{"formula": "α-AlF3(01-12) with one added AlF3 unit", "case": "reaction Al(NMe2)* + 2 F* → AlF2(NMe2)(g) at the added Al atom (originally bonded to 5 F), 1.92 nm² cell", "xc": "r2SCAN+rVV10", "remark": "not checked against measurements", "desorption energy of the etch product [eV]": 4.04}
{"formula": "(01-12) GaF3 at the fivefold site", "case": "reaction Ga(NMe2)* + 2 F* → Ga vacancy + GaF2(NMe2)(g) at a top Ga atom (originally bonded to 5 F), cell area 2.01 nm²", "xc": "RPBE//r2SCAN+rVV10", "remark": "not checked against measurements; a state may be metastable; a structure isn't fully relaxed; its electronic state is in doubt", "desorption energy of the etch product [eV]": 0.78}
{"formula": "fluorinated monoclinic HfO2(-111), with 18.3 F per nm²", "case": "reaction Hf(CO)2* + 4 F* → Hf vacancy + HfF4(CO)2(g) at a top Hf atom (originally bonded to already come out onto the surface, 6.3 Å from its site, and has 6 F), in a rebuilt form of the surface, 1.31 nm² cell", "xc": "r2SCAN+rVV10", "remark": "not checked against measurements; the surface has many rebuilt forms, and lower ones may exist; the surface is metastable, as it has a lower form", "desorption energy of the etch product [eV]": 3.08}
{"formula": "Co(0001) with an adatom", "case": "reaction Co(acac)2* → Co(acac)2(g) at the added Co atom (originally bonded to 3 Co), cell area 1.31 nm²", "xc": "r2SCAN+rVV10", "remark": "not checked against measurements; a state may be metastable; another spin state is close in energy; crowded by its periodic images", "desorption energy of the etch product [eV]": 3.36}
{"formula": "fluorinated α-Al2O3(0001), with 10.2 F per nm²", "case": "reaction Al(hfac)3* → Al vacancy + Al(hfac)3(g) at a top Al atom (originally bonded to 3 F and 3 O), in a rebuilt form of the surface, 1.37 nm² cell", "xc": "ωB97M-V//r2SCAN+rVV10", "remark": "not checked against measurements; a state may be metastable; crowded by its periodic images; the starting site has a lower form; the surface has many rebuilt forms, and lower ones may exist", "desorption energy of the etch product [eV]": 3.52}
{"formula": "(110) surface of ZnF2", "case": "reaction Zn(Me2amd)2* → Zn vacancy + Zn(Me2amd)2(g) (Me2amd = N,N'-dimethylacetamidinate) at a top Zn atom (originally bonded to 5 F), cell area 1.65 nm²", "xc": "RPBE//r2SCAN+rVV10", "remark": "not checked against measurements; a state may be metastable", "desorption energy of the etch product [eV]": -0.03}
{"formula": "fluorinated monoclinic ZrO2(-111), with 18.0 F per nm²", "case": "reaction Zr(CO)* + 4 F* → Zr vacancy + ZrF4(CO)(g) at a top Zr atom (originally bonded to already come out onto the surface, 6.4 Å from its site, and has 6 F), in a rebuilt form of the surface, 1.33 nm² cell", "xc": "rev-vdW-DF2//r2SCAN+rVV10", "remark": "not checked against measurements; a state may be metastable; the surface has many rebuilt forms, and lower ones may exist; the surface is metastable, as it has a lower form", "desorption energy of the etch product [eV]": 2.16}
{"formula": "(100) face of β-ZrF4", "case": "reaction Zr(C2H5)4* → Zr vacancy + Zr(C2H5)4(g) at a top Zr atom (originally bonded to 6 F), cell area 1.54 nm²", "xc": "HSE06-D3(BJ)//r2SCAN+rVV10", "remark": "not checked against measurements", "desorption energy of the etch product [eV]": 0.82}
{"formula": "fluorine-passivated β-Ga2O3(010) with 11.6 fluorine atoms per nm²", "case": "reaction Ga(CH3)3* → Ga vacancy + Ga(CH3)3(g) at a top Ga atom (originally bonded to 3 F and 2 O), cell area 1.37 nm²", "xc": "rev-vdW-DF2//r2SCAN+rVV10", "remark": "not checked against measurements; a state may be metastable; the surface is metastable, as it has a lower form", "desorption energy of the etch product [eV]": 2.34}
{"formula": "F-covered amorphous HfO2 (6.7 F atoms/nm²)", "case": "reaction Hf(NMe2)* + 3 F* → Hf vacancy + HfF3(NMe2)(g) at a top Hf atom (originally bonded to 5 F and 1 O), cell area 1.19 nm²", "xc": "rev-vdW-DF2//r2SCAN+rVV10", "remark": "not checked against measurements; one patch of a glass that a learned potential made; the surface is metastable, as it has a lower form", "desorption energy of the etch product [eV]": 3.70}
{"formula": "bare NiO(100)", "case": "reaction Ni(HCOO)2* + 2 H* (on O) → Ni vacancy holding 2 H + Ni(HCOO)2(g) at a top Ni atom (originally bonded to 5 O), 1.38 nm² cell", "xc": "HSE06-D3(BJ)//r2SCAN+rVV10", "remark": "not checked against measurements; another spin state is close in energy", "desorption energy of the etch product [eV]": 3.21}
{"formula": "(-111) face of β-ZrF4", "case": "reaction ZrBr3* + F* → Zr vacancy + ZrFBr3(g) at a top Zr atom (originally bonded to 6 F), cell area 1.80 nm²", "xc": "ωB97M-V//r2SCAN+rVV10", "remark": "not checked against measurements; a state may be metastable", "desorption energy of the etch product [eV]": 1.98}
{"formula": "HfF4 (amorphous)", "case": "reaction HfBr* + 3 F* → Hf vacancy + HfF3Br(g) at a top Hf atom (originally bonded to 6 F), cell area 1.39 nm²", "xc": "r2SCAN+rVV10", "remark": "not checked against measurements; one site of one small amorphous model", "desorption energy of the etch product [eV]": 3.00}
{"formula": "fluorinated bixbyite In2O3(111), with 3.4 F per nm²", "case": "reaction In(C2H5)* + 2 F* → In vacancy + InF2(C2H5)(g) at a top In atom (originally bonded to 3 O and 3 F), 1.78 nm² cell", "xc": "HSE06-D3(BJ)//r2SCAN+rVV10", "remark": "not checked against measurements; a state may be metastable", "desorption energy of the etch product [eV]": 4.66}
{"formula": "CoCl2(10-14) + 1 CoCl2 unit", "case": "reaction Co(CO)* + 2 Cl* → CoCl2(CO)(g) at the added Co atom (originally bonded to 4 Cl), cell area 1.49 nm²", "xc": "r2SCAN+rVV10", "remark": "not checked against measurements; another spin state is close in energy", "desorption energy of the etch product [eV]": 1.95}
{"formula": "adsorbate-free wurtzite ZnO(10-10)", "case": "reaction ZnCl2(PMe3)* + 2 H* (on O) → Zn vacancy holding 2 H + ZnCl2(PMe3)(g) at a top Zn atom (originally bonded to 3 O), cell area 1.34 nm²", "xc": "rev-vdW-DF2//r2SCAN+rVV10", "remark": "not checked against measurements; a state may be metastable", "desorption energy of the etch product [eV]": 2.90}
{"formula": "(110) surface of NiF2", "case": "reaction Ni(acac)2* → Ni vacancy + Ni(acac)2(g) at a top Ni atom (originally bonded to 5 F), cell area 1.20 nm²", "xc": "rev-vdW-DF2//r2SCAN+rVV10", "remark": "not checked against measurements; another spin state is close in energy; crowded by its periodic images", "desorption energy of the etch product [eV]": 2.29}
{"formula": "AlOF (amorphous)", "case": "reaction Al(C2H5)2* + F* → Al vacancy + AlF(C2H5)2(g) at a top Al atom (originally bonded to 4 F and 2 O), reconstructed surface, 1.39 nm² cell", "xc": "RPBE//r2SCAN+rVV10", "remark": "not checked against measurements; a state may be metastable; one site of one small amorphous model", "desorption energy of the etch product [eV]": 1.06}
{"formula": "(110) surface of CuCl", "case": "reaction Cu(NH2)* → Cu vacancy + Cu(NH2)(g) at a top Cu atom (originally bonded to 3 Cl), cell area 1.60 nm²", "xc": "ωB97M-V//r2SCAN+rVV10", "remark": "not checked against measurements; the whole slab distorted, so it may not be the real surface", "desorption energy of the etch product [eV]": 3.64}
{"formula": "(0001) surface of LaF3", "case": "reaction La* + 3 F* → La vacancy + LaF3(g) at a top La atom (originally bonded to 9 F), cell area 1.33 nm²", "xc": "r2SCAN+rVV10", "remark": "not checked against measurements", "desorption energy of the etch product [eV]": 6.30}
{"formula": "(111) surface of SrF2", "case": "reaction Sr(py)* + 2 F* → Sr vacancy + SrF2(py)(g) (py = pyridine) at a top Sr atom (originally bonded to 7 F), cell area 1.29 nm²", "xc": "rev-vdW-DF2//r2SCAN+rVV10", "remark": "not checked against measurements", "desorption energy of the etch product [eV]": 5.86}
{"formula": "(100) ScF3 at the fivefold site", "case": "reaction Sc(NMe2)* + 2 F* → Sc vacancy + ScF2(NMe2)(g) at a top Sc atom (originally bonded to 5 F), cell area 1.62 nm²", "xc": "RPBE//r2SCAN+rVV10", "remark": "not checked against measurements; a state may be metastable; the vacancy's form may be peculiar to r2SCAN+rVV10", "desorption energy of the etch product [eV]": 4.12}
{"formula": "HfOF2 (amorphous)", "case": "reaction Hf(CH3)3* + F* → Hf vacancy + HfF(CH3)3(g) at a top Hf atom (originally bonded to 6 F), cell area 1.39 nm²", "xc": "rev-vdW-DF2//r2SCAN+rVV10", "remark": "not checked against measurements; one site of one small amorphous model", "desorption energy of the etch product [eV]": 1.85}
{"formula": "(100) surface of LiF", "case": "reaction LiBr* → Li vacancy + LiBr(g) at a top Li atom (originally bonded to 5 F), cell area 1.18 nm²", "xc": "rev-vdW-DF2//r2SCAN+rVV10", "remark": "not checked against measurements", "desorption energy of the etch product [eV]": 3.00}
{"formula": "δ-ZnCl2(100) surface", "case": "reaction Zn(CH3)* + Cl* → Zn vacancy + ZnCl(CH3)(g) at a top Zn atom (originally bonded to 4 Cl), cell area 1.82 nm²", "xc": "RPBE//r2SCAN+rVV10", "remark": "not checked against measurements; a state may be metastable", "desorption energy of the etch product [eV]": 0.30}
{"formula": "surface-fluorinated rutile-type SnO2(110) with an areal F density of 9.3 nm⁻²", "case": "reaction Sn(acac)4* → Sn vacancy + Sn(acac)4(g) at a top Sn atom (originally bonded to 5 O and 1 F), cell area 1.29 nm²", "xc": "r2SCAN+rVV10", "remark": "not checked against measurements; a state may be metastable; crowded by its periodic images; sensitive to the slab's thickness", "desorption energy of the etch product [eV]": 2.92}